Simulation summary

Calculations on the reaction P(SiH3)3(g) + Cl* → P(SiH3)2* + SiH3Cl(g) (exchange with a surface group; the two bonds swap partners) at a surface Ge atom on Ge(110) surface covered with adsorbed chlorine (A = 1.36 nm² per surface cell) with transition-state theory on rev-vdW-DF2//r2SCAN+rVV10 (remark: not checked against measurements; includes the strain of a crowded layer) yield a log10(rate/s⁻¹) per free site from the gas at 1 Torr, 300 °C of -16.5, a log10(rate/s⁻¹) per free site from the gas at 1 Torr, 400 °C of -14.2, a log10(rate/s⁻¹) per free site from the gas at 1 Torr, 500 °C of -12.5, a log10 of the rate constant in s⁻¹ from the adsorbed state at 300 °C of -9.3, a log10 of the rate constant in s⁻¹ from the adsorbed state at 400 °C of -6.5 and a log10 of the rate constant in s⁻¹ from the adsorbed state at 500 °C of -4.5.
With RPBE on r2SCAN+rVV10 geometries, we obtain for one Fe atom on a free-standing trigonal-prismatic (1H) MoS<sub>2</sub> monolayer missing two adjacent S atoms from its upper face (remark: not checked against measurements; assumes that the spin changes freely) an activation energy for passing through the sheet from above, starting from the landing site of 2.88 eV and a through-layer migration barrier for an atom landing on the lower face, relative to its landing site of 1.40 eV.
Calculations on Nd-doped wurtzite AlN with Nd on 33.3% of cation sites (unstressed, disorder represented by a single Al<sub>32</sub>Nd<sub>16</sub>N<sub>48</sub> quasirandom cell) with DFT (LDA) (remark: not checked against measurements) yield a lattice parameter a of 3.341 angstrom and a c of 5.276 angstrom.
With r2SCAN+rVV10, we obtain for the polar o-phase of ZrO<sub>2</sub> (Pca2₁) (fully relaxed cell) (remark: not checked against measurements) an average high-frequency dielectric constant ε<sub>∞</sub> of 5.06.